Calculated properties

H_i near the a-La₂O₃/a-SiO₂ interface, amorphous La₂O₃ layer, 1.8 Å away from interface 2, bonded to 1 oxygen when the charge is +1 and to 3 lanthanum when it is -1 | DFT-HSE06 (remark: one site in one model; includes a wider rearrangement of the stack; not converged with the cell's size; this method missed its lab check) | transition level above valence band of amorphous La2O3 (+1/-1): 2.95 eV | transition level below conduction band of amorphous La2O3 (+1/-1): 1.78 eV | transition level above valence band of amorphous SiO2 (+1/-1): 5.08 eV | transition level below conduction band of amorphous SiO2 (+1/-1): 2.39 eV
o-HfO₂ (Pca2₁), (N_O–Sc_Hf) defect complex, charge 0, at a 3-fold site of O, C1 symmetry, atom: the defect's N, with 1 O, 3 Hf and 1 Sc as neighbours | DFT-r2SCAN | single-atom (Einstein) wavenumber (stiffest axis, with all other atoms held): 676 cm-1 | single-atom (Einstein) wavenumber (middle axis, with all other atoms held): 568 cm-1 | single-atom (Einstein) wavenumber (softest axis, with all other atoms held): 408 cm-1
monoclinic ZrO₂ (P21/c), pinned to the (011) surface mesh of the polar phase at +2% biaxial strain, own lowest-energy film orientation | HSE06 on r2SCAN+rVV10 geometries (remark: not checked against measurements) | theoretical band gap: 5.52 eV
β-Si₃N₄(0001) with respective NH₂ and NH surface densities of 6.0 and 6.0 nm⁻², reaction N-H* + As(NMe2)3 → N-As(NMe2)2* + HNMe2 (first ligand exchange), periodic cell with a 1.50 nm² cross section | rev-vdW-DF2//r2SCAN+rVV10 (remark: r2SCAN+rVV10 missed its lab check on barriers; includes a rearrangement after desorption) | overall barrier (largest rise from any state to a later one, desorption included): 1.18 eV
reaction H2* → 2 H* on Al/Sc-terminated Al3Sc(111) precovered with 16.4 Al per nm², simulation cell of 1.16 nm² in the surface plane | rev-vdW-DF2 (remark: this method missed its lab check on clean surfaces' barriers; the surface itself rearranges) | reverse activation barrier from the separately adsorbed products: 1.49 eV
initially bare rutile SnO2(110), after replacing 1.6 O per nm² by S, reaction O(surface) + 1/2 S2(g) → S(surface) + 1/2 O2(g), 1.29 nm² cell | r2SCAN+rVV10 (remark: not checked against measurements; sensitive to the slab's thickness) | mean reaction energy (from zero up to this coverage): 1.00 eV
wurtzite AlN (P6₃mc), (Hf_Al–Ti_Al) defect complex, energetically preferred configuration in each charge state | DFT-HSE06 (remark: the spin is unsure; not checked against measurements) | lowest principal value of the elastic dipole (positive if it expands the crystal) (charge -1, Fermi level at the valence band top): 13.4 eV | middle principal value of the elastic dipole (positive if it expands the crystal) (charge -1, Fermi level at the valence band top): 23.1 eV | highest principal value of the elastic dipole (positive if it expands the crystal) (charge -1, Fermi level at the valence band top): 29.7 eV
freestanding ZrO₂ membrane with (001) faces and 6 cation layers, derived from the monoclinic P21/c polymorph, 2×1 cell, bare, Ta–N codoped (1 Ta for Zr, 1 N for O) per 54 Å² cell, dopants in the outermost cation layer | r2SCAN+rVV10 (remark: not checked against measurements) | shortest distance from Ta to N: 2.00 Å | mean change in the bond vectors far from the dopants: 0.00 Å